First-principles data

We ran RPBE ΔSCF on r²SCAN+rVV10 geometries on a Ti atom (in C6H18N3Ti; bonded to 3 N, and to 2 W of the surface) of the adsorbed product of the step Ti(NMe2)4 → Ti(NMe2)3* + NMe2* on bare W(110) (coverage 0.88 per nm²) (remark: its lab check passed, but had no case like this; its calibration, in a metal, may not carry over; the product may have lower forms; less sure for a transition metal in a compound) and found that its Ti 2p3/2 binding energy (referenced to the Fermi level, calibrated to one measured line) is 454.27 eV.
When one CO2 molecule in amorphous phase of Si4O5N2 is calculated with transition-state theory on PBE0-D3(BJ) on r²SCAN+rVV10 geometries (remark: not checked against measurements; a learned potential made the glass; for the intact gas, which may also react with the glass; uncertain by an order of magnitude or more; a real film may be far more permeable), the 5-cell median of log₁₀ permeability at 25 °C in the dilute limit, with permeability in mol·m/(m²·s·Pa) is -43.4, the 5-cell median of log₁₀ permeability at 200 °C in the dilute limit, with permeability in mol·m/(m²·s·Pa) is -33.2, the 5-cell median of log₁₀ permeability at 400 °C in the dilute limit, with permeability in mol·m/(m²·s·Pa) is -28.0 and the 5-cell median of log₁₀ permeability at 900 °C in the dilute limit, with permeability in mol·m/(m²·s·Pa) is -22.5.
We ran r²SCAN on WSi2 [I4/mmm] (C11b structure, in compression along [100], other stresses relaxed) (remark: past the first instability in r2SCAN) and found that its interatomic distance of the Si-Si neighbours stretched most by the load at 12% strain in compression is 2.663 Å, its interatomic distance of the Si-Si neighbours stretched most by the load at 14% strain in compression is 2.681 Å and its interatomic distance of the Si-Si neighbours stretched most by the load at 14.5% strain in compression is 2.686 Å.
When a rutile TiO2 supercell (8 formula units) with 2 Te substituting for Ti (Cm (No. 8), one SQS, σij = 0, ideal rutile frame with a ≤ b) is calculated with r²SCAN+rVV10 (remark: not checked against measurements; undoped rutile TiO2 comes out much too soft; includes local shifts around the defects), the mean Ti polar displacement ⟨ua⟩ is 0.018 Å, the polar displacement parallel to b averaged over titanium sites is 0.018 Å and the average polar displacement of Ti along c is 0.115 Å.
When SiHCl3 adsorbed on bare Ge(100), with buckled dimers (p(2×2)) (coverage 0.78 per nm², intact) is calculated with r²SCAN+rVV10 (remark: at best metastable, as a reacted form is lower in r2SCAN+rVV10), the smallest interatomic distance between non-bonded adsorbate Cl and surface Ge atoms is 2.93 Å, the largest Si-Cl bond length change upon adsorption is 0.036 Å and the largest Si-H bond length change upon adsorption is 0.001 Å.
We ran DD-PBE0 on HSE06 geometries on Fe on Ga's site in InGaZnO4 [P2/m] (Ga and Zn ordered in rows, charge 0, spin 5/2, about Cs symmetry, nucleus: Ga with 5 O at 1.87 to 2.17 Å, 3.31 Å from the atom with the most spin, mean of 2 alike) and found that its ⁶⁹Ga quadrupole coupling constant is 10.8 MHz and its Voronoi spin population of the atom is 0.006 electrons.
We ran r²SCAN + T-matrix and Boltzmann transport on Cl on N's site in wurtzite GaN [P63mc] (charge +2, no free-carrier scattering, 1e20 defects/cm³) (remark: this method missed its lab check on dopants that give free carriers; the defect's scattering is probably a little low) and found that its in-plane (⊥ c) lattice thermal conductivity at room temperature is 121 W m-1 K-1 and its c-axis lattice thermal conductivity κL at room temperature is 118 W m-1 K-1.
When the reaction H2* + F* → HF* + H* on Si-terminated C49-TiSi2(021) (axes a < c < b) is calculated with harmonic transition-state theory on RPBE//rev-vdW-DF2, the log10 of the forward reaction rate per site in s⁻¹ at unit coverages and 200 °C is -4.8, the log10 of the forward reaction rate per site in s⁻¹ at unit coverages and 300 °C is -2.3, the log10 of the forward reaction rate per site in s⁻¹ at unit coverages and 400 °C is -0.6 and the log10 of the reverse rate coefficient in s⁻¹ per surface site at 300 °C, for unit coverages of the reacting species is 6.1.